strontium ruthenium iron sulfide Sr2RuFeS6 in C2/m by HSE12 -> calculated band gap 0.00 eV
Au-In-Sn compound Au2InSn4 in R-3m by r²SCAN (remark: doubtful) -> density of states within about 0.2 eV of the Fermi level 0.395 states/eV per atom
ordered Mo0.25W0.75Te2 in Imm2, (010)-plane biaxial strain: -1% by rev-vdW-DF2 (remark: doubtful) -> mean electron effective mass 0.42 m_e
molybdenum vanadium selenide Mo3VSe8 in Pmm2 by HSE -> calculated band gap 0.00 eV
Pt5InGe in P4/mmm by LDA+SOC -> density of states within about 0.2 eV of the Fermi level 0.483 states/eV per atom
Sr-Co-Ga compound SrCo2Ga5 in Immm by GGA-PBEsol -> formation energy -0.37 eV/atom
ordered W0.5Mo0.5S0.5Se1.5 in P21/m, at 1.5 GPa by HSE06@PBE -> calculated band gap 1.21 eV
Fe-Pt-Pd compound Fe2Pt2Pd5 in C2/m, ferromagnetic by OFR2 (remark: doubtful: it includes the strain energy of another functional's geometry) -> formation energy -0.11 eV/atom
ZrMo2Se2Te4 in P3m1 by rVV10 -> calculated band gap 0.00 eV
TiAsO4F in C2/m, constrained to the HfAsO4F lattice by SCAN -> calculated smallest direct gap 3.265 eV
terbium oxyselenide (Tb2O2Se) in I4/mmm by GGA-PBEsol -> net magnetic moment 2.40 μB/atom
Nb-Mn-In compound NbMnIn in P63/mmc by GGA-PBEsol -> bulk modulus 127 GPa